Task: estimate the DFT-PBEsol result for FePt2Ni2 in Imm2.
Answer: formation energy -0.08 eV per atom

Task: estimate the DFT-r2SCAN result for PbHgS2 in R-3m (remark: doubtful: it includes the strain energy of another functional's geometry).
Answer: formation energy -0.34 eV per atom

Q: What does DFT-r2SCAN give for Sn3Sb in Pmmm?
A: The formation energy is 0.10 eV per atom.

Task: estimate the PBEsol+D3(BJ) result for InGaAl2N4 in Ama2 (remark: doubtful: it includes the strain energy of another functional's geometry).
Answer: formation energy -1.06 eV per atom

Q: What does DFT-PBE give for LiAgCl2 in R-3m (remark: doubtful: it includes the strain energy of another functional's geometry)?
A: The formation energy is -1.11 eV per atom.

Q: What does DFT-r2SCAN give for Ca2BiTaO6 in Pmm2?
A: The formation energy is -2.57 eV per atom.

Task: estimate the DFT (LDA) result for BeAl in Pm-3m.
Answer: formation energy 0.31 eV per atom

Task: estimate the DFT (LDA) result for PbAl2ZrO6 in Imm2 (remark: doubtful: it includes the strain energy of another functional's geometry).
Answer: formation energy -3.08 eV per atom

Q: What does SCAN give for HfZrGe2O8 in Amm2 (remark: doubtful: it includes the strain energy of another functional's geometry)?
A: The formation energy is -2.60 eV per atom.

Task: estimate the DFT-PBE result for Li4AgF5 in R-3m.
Answer: formation energy -2.55 eV per atom

Task: estimate the DFT-PBE result for FeNiSi in Pnma.
Answer: formation energy -0.42 eV per atom

Q: What does DFT-PBEsol give for PrSc3B4O12 in R32?
A: The formation energy is -3.10 eV per atom.